Calculated properties

amorphous indium gallium zinc oxide with an atomic ratio of In:Ga:Zn = 4:1:1, O atom (bonded to 3 In and 1 Zn; 2.80 Å from the defect) at interstitial H (charge -1; as a hydroxyl; nearest metals Zn at 2.4 Å, In at 2.5 Å, Zn at 2.7 Å, In at 2.8 Å and In at 3.0 Å)
functional: HSE06 on r2SCAN geometries
remark: such values missed their lab check; a learned potential made the glass; it may ionize in a larger cell; metals trap two of the electrons, and in HSE06 such forms are almost never as stable as charge +1
quadrupole coupling C_Q of ¹⁷O: 3.84 MHz

β-silicon nitride (space group #176), carbon-for-nitrogen substitution, C at the 2c N site on the threefold axis, relaxed off-centre, charge +1, free-carrier scattering excluded, defect density 1×10²⁰ cm⁻³, isotropic average
functional: HSE06 (partly with r2SCAN force constants) + T-matrix and Boltzmann transport
remark: the same calculation in r2SCAN missed its lab check on dopants that give free carriers; the defect's scattering is probably a little low; this method makes the pure crystal's conductivity far too high
added thermal resistivity at 300 K: 2.3 m K/kW

Zn2SnO4 (P4122) with Mo at 1.5×10²¹ cm⁻³ on 6.25% of Zn sites, periodic supercell, dopant charge state q = 0, site next to 6 O, undoped r2SCAN cell parameters, SOC not included
functional: HSE06 on r2SCAN geometries
remark: not checked against measurements
shift of the valence band edge on doping (aligned at the host's cores): -0.095 eV
spectral weight kept by the valence band edge: 83 %
share of the valence band edge on Mo: 0.4 %
shift of the conduction band edge on doping (aligned at the host's cores): -0.156 eV
spectral weight kept by the conduction band edge: 98 %
share of the conduction band edge on Mo: 1.3 %

the transition state of the gas-phase ligand exchange Mo(CH2CHCH2)4 + Al(CH3)3 → Mo(CH2CHCH2)3(CH3) + Al(CH2CHCH2)(CH3)2, singlet path
functional: ωB97X-D3(BJ)
Al-C distance (forming bond): 2.13 Å
Al-C Mayer bond order (forming bond): 0.77

Sc–O bond cleavage in Sc(OH)2(H2O)-OSc(OH)2(H2O) (a cluster model of Sc2O3) by HCl in aqueous solution, microsolvated by 3 additional H2O, c(preassociated etchant) = 1 mol/L, entering ligand first adds to the metal center
functional: r2SCAN-D4/SMD//B3LYP-D4
remark: this method missed its lab check; the metal has fewer neighbors than in many solids, so may react far more easily than its film; the metal may hold too few waters; ωB97M-V's barriers on metals are below measured ones; forms with a further bridge, which can be much lower, were left out
Gibbs energy barrier at 25 °C (largest rise from the reactants or any minimum reached first): 39.6 kJ/mol
log10 of the Eyring rate per bond in s⁻¹ (25 °C, 1 mol/L of preassociated etchant): 5.9

5-coordinated surface site of ScF3 (100), ligand transfer F* + HI → I* + HF, which hands I to a top Sc atom (originally bonded to 5 F), A = 1.62 nm² per surface cell
functional: ωB97M-V//r2SCAN+rVV10
remark: r2SCAN+rVV10 missed its lab check on barriers; a barrierless path may exist; a higher saddle may lie on the way; the saddle covers only a later part of the step; the saddle covers only part of the step; the saddle may be that of another motion
reverse barrier (from the adsorbed products): 0.02 eV

O transport along the coincidence interface of Cu(111) with β-Si3N4(0001), coincidence-site match of 9:1 surface cells, θ = 0°, Si3N4 strain -0.3%, -0.3%
functional: DFT-r2SCAN
remark: this method missed its lab check; an idealized interface
energy of the substitutional O above the most stable state of O there: 0.26 eV
energy of the interstitial O above the most stable state of O there: 0.00 eV

Cl–Si(100)(2×1) with one Si–Cl bond per dimer atom, C atom (in C6H18AlN3; bonded to 3 H and N; C-N 1.44 Å; one of 4 alike) of reacted Al(NMe2)3 (turned into C6H18AlClN3 (with Cl from the slab, on Si)), surface coverage 0.85 nm⁻²
functional: HSE06 ΔSCF on r2SCAN+rVV10 geometries
remark: its lab check passed, but had no case like this; other products may be lower
core-level C 1s binding energy (from the vacuum level of the adsorbate-free surface, calibrated to one measured line): 289.92 eV

theta-alumina, oxygen monovacancy paired with interstitial hydrogen, charge 0, spin 1/2, on the O site with 3 Al at a mean 1.79 Å, about Cs symmetry, nucleus: O with 3 Al at 1.76 to 1.86 Å, 1.76 Å from the atom with the most spin, mean of 2 alike
functional: DFT-HSE06
remark: this charge is never the stable one
principal ¹⁷O hyperfine value (smallest in size): -42.1 MHz
principal ¹⁷O hyperfine value (middle in size): -42.5 MHz
principal ¹⁷O hyperfine value (largest in size): -58.3 MHz
core-polarization part of the isotropic ¹⁷O hyperfine coupling: 3.29 MHz

extra lead atom in CH2-bridged organosilicate glass (SiCOH) with a CH2 bridge fraction of 0.25, for q = 0, averaged over cells with only the lowest-energy site of each counted
functional: DD-PBE0 on r2SCAN geometries
remark: not checked against measurements; the glass is a bond-switching model
solution energy (against a free Pb atom): -0.47 eV

freestanding anatase (I41/amd) TiO2 (101) slab with 6 cation layers, (2×1) surface supercell, unpassivated, 1 Al_Ti + 1 F_O per 39 Å², dopants in the subsurface (second) cation layer
functional: r2SCAN+rVV10
remark: this method missed its lab check
segregation energy from the film's middle (negative if favorable): -0.050 eV per Al

SiCl3I adsorbed on the Si-terminated Mo5Si3(110) surface
functional: detailed balance with unit sticking on r2SCAN+rVV10//rev-vdW-DF2
remark: the same calculation in rev-vdW-DF2 missed its lab check on binding energies
log10 of the desorption rate constant in s⁻¹ (200 °C): 10.3
log10 of the desorption rate constant in s⁻¹ (300 °C): 11.3
log10 of the desorption rate constant in s⁻¹ (400 °C): 11.9